With DD-r2SCAN, we obtain for a Mo substitutional on Al (MoAl) in alpha-Al2O3 in R-3c (net spin 1 μB at charge +2 and 2 μB at charge +1) a mass-weighted displacement ΔQ between the charge states (+2/+1) of 1.21 amu^½ Å and a largest displacement of an atom between the charge states (+2/+1) of 0.14 Å.
With transition-state theory on rev-vdW-DF2 on r2SCAN+rVV10 geometries, we obtain for a free-standing 1H-WS2 monolayer with one top-face S monovacancy and a single N atom on the sheet (remark: not checked against measurements; a lower path may be missing; the atom probably desorbs more easily than it passes; rough, by a factor of ten or more; no tunnelling) a log10 of the rate of crossing the barrier through the sheet in s⁻¹ (from where it lands from above, 25 °C) of -111.1 and a log10 of the rate of crossing the barrier through the sheet in s⁻¹ (from where it lands from above, 400 °C) of -41.8.
With optB88-vdW//rev-vdW-DF2, we obtain for the reaction AlH2(dmap)* → AlH(dmap)* + H* on Al/Cu-terminated θ-CuAl2(101) (dmap: 1-dimethylamino-2-propoxide) (remark: the same calculation in rev-vdW-DF2 missed its lab check; a bond is so stretched that an adsorbate may be little more than its pieces; the path may not begin at the reactant's pose) an activation barrier from the adsorbed reactant of 0.27 eV.
With HSE06 on r2SCAN geometries, we obtain for an O atom (bonded to 3 Ga at 1.84 to 2.13 Å) (the lower in coupling of 2 such) in amorphous Ga2O3 (a-Ga2O3) (defect-free, quenched sample 7) (remark: such values missed their lab check; a learned potential made the glass; the sign means little, as η is near 1) a quadrupole coupling C_Q of ¹⁷O of -5.31 MHz.
Calculations on an O atom (bonded to C, and to W of the surface) of intact adsorbed benzaldehyde on bare W(110) slab (coverage 0.88 per nm²) with r2SCAN ΔSCF on r2SCAN+rVV10 geometries (remark: its lab check passed, but had no case like this) yield a core-level O 1s binding energy (from the Fermi level, calibrated to one measured line) of 531.03 eV.
With HISS + one-dimensional multiphonon theory with HSE06 coupling, we obtain for N on O's site in HfZrO4 in Pc (on the O site with 2 Hf + 2 Zr neighbours at a mean 2.19 Å, net spin 0 μB at charge +5 and 1 μB at charge +4, in a metastable form at charge +5) (remark: it has rearranged away from the named sites; one charge is never the lowest (negative U); an unsure charge correction; a lower structure may be missing; the host also self-traps holes; the repulsion is overstated; such values missed their lab check badly, and real capture can be far faster) a direct multiphonon capture cross-section at 300 K (hole capture at charge +4) of 3.1e-22 cm².
Calculations on a Zn atom (with a share of the trapped electrons; neighbours O at 1.96, 2.02 and 2.03 Å; nearest metal Zn at 2.40 Å; 1.83 Å from the defect) at an O vacancy holding one H (charge -1; as H on metal; the missing O was bonded to 4 Zn; nearest metals Zn at 1.6 Å, Zn at 1.8 Å, Zn at 1.8 Å, Zn at 2.3 Å and Zn at 3.1 Å) in a-InGaZnO (In:Ga:Zn = 1:3:6) with r2SCAN ΔSCF (remark: not checked against measurements; a learned potential made the glass; metals trap two of the electrons, and in HSE06 such forms are almost never as stable as charge +1; without the cell's charged background, about 0.2 eV higher per unit of positive charge) yield a core-level Zn 2p binding-energy shift (relative to its element's mean in the defect-free film) of -0.32 eV.
Calculations on the Li interstitial (Li_i) in orthorhombic O3PbZr (in the growth that favours it most, with chemical potentials relative to the elements of -2.02 eV for Li) with r2SCAN with HSE06 band edges (remark: a lower state may be missing; not checked against measurements) yield a formation energy with Fermi level at valence band top (charge +1) of -1.36 eV and a formation energy with Fermi level in mid gap of 0.57 eV.